First-principles data

* PSn3Y5 [P63/mcm]: HSE06 computed electronic band gap E_g with SOC included 0.00 eV
* Ga2Nb2Zr [P4/mbm]: r2SCAN electric field gradient (EFG) V_zz at zirconium nuclei 2.91 ×10²¹ V/m², EFG asymmetry parameter η at the Zr site 0.00, magnitude of the Zr quadrupole coupling constant 12.4 MHz, highest zero-field quadrupole resonance frequency of the Zr nuclei 3.71 MHz, electric field gradient (EFG) V_zz at niobium nuclei -4.19 ×10²¹ V/m², EFG asymmetry parameter η at the Nb site 0.43
* C14H16O [P-1]: r2SCAN+rVV10 valence-band separation E_v1 − E_v2 0.00 eV
* BaMnNpO5 [C2/c]: r2SCAN+U shifted to the HSE06 gap n (λ = 589 nm, E at 14° to c) 2.15, n (E ∥ b, λ = 589 nm) 2.31, refractive index at 589 nm in a direction 38° from the a axis 2.34